Task: estimate the r2SCAN+U result for Lu2NiO5 [#15].
Answer: net spin moment 0.0 μB/atom

Q: What does r²SCAN give for TiCu2Au [#59] (remark: the magnetic order is undecided)?
A: The net spin moment is 0.0 μB/atom.

Task: estimate the r2SCAN+U result for Zn2CoMnO4 [P3m1].
Answer: net spin moment 0.0 μB/atom

Q: What does r²SCAN give for Li2TaO3 [#63]?
A: The net spin moment is 0.0 μB/atom.

Q: What does r2SCAN+rVV10 give for VNi3P3 [Pmn21]?
A: The net spin moment is 0.0 μB/atom.

Q: What does r2SCAN+rVV10 give for LaZnSiSb [P1]?
A: The net spin moment is 0.0 μB/atom.

Q: What does r²SCAN give for Sr2RuO5 [#5]?
A: The net spin moment is 0.0 μB/atom.

Q: What does r2SCAN+rVV10 give for ScPS4 [#15]?
A: The net spin moment is 0.0 μB/atom.

Q: What does r²SCAN give for Pd3Ge2O5 [C2/m] (remark: the magnetic order is undecided)?
A: The net spin moment is 0.1 μB/atom.

Q: What does r²SCAN give for DyPtAu [#63] (remark: 4f moments left out)?
A: The net spin moment is 0.0 μB/atom.

Task: estimate the HSE result for AlGe3N5 [#4].
Answer: net spin moment 0.0 μB/atom

Q: What does r²SCAN give for TaGa2Ge2 [#63]?
A: The net spin moment is 0.0 μB/atom.

Task: estimate the r²SCAN result for ZrTiMoMn3 [#186].
Answer: net spin moment 0.0 μB/atom

Task: estimate the r2SCAN+U+rVV10 result for CuFe2Cl6 [#9].
Answer: net spin moment 0.0 μB/atom

Task: estimate the r2SCAN+rVV10 result for N3S4Cl [#63].
Answer: net spin moment 0.0 μB/atom

Task: estimate the r²SCAN result for ScW [#129] (remark: the magnetic order is undecided).
Answer: net spin moment 0.4 μB/atom

Task: estimate the r²SCAN result for NaSiBO4 [#173].
Answer: net spin moment 0.0 μB/atom

Task: estimate the r²SCAN result for Ba2ThGeO6 [#225].
Answer: net spin moment 0.0 μB/atom

Task: estimate the r2SCAN+rVV10 result for Sr2SnC3 [#69] (remark: the magnetic order is undecided).
Answer: net spin moment 0.0 μB/atom

Q: What does r²SCAN give for Li2Sc3P3S [#160]?
A: The net spin moment is 0.0 μB/atom.

Task: estimate the r2SCAN+rVV10 result for Cs8CrAs14O4 [C2].
Answer: net spin moment 0.0 μB/atom

Task: estimate the r²SCAN result for YSiBO5 [#2].
Answer: net spin moment 0.0 μB/atom

Q: What does r2SCAN+rVV10 give for Bi4OTe3IF3 [#156]?
A: The net spin moment is 0.0 μB/atom.

Q: What does r²SCAN give for Ta6PdC5 [#194]?
A: The net spin moment is 0.0 μB/atom.